SCAN predicts that TiTe (P-6m2) has a theoretical energy gap of 0.00 eV.
LDA gives triclinic PbB2ZrS3O3 (P1) an E_form of -1.78 eV/atom.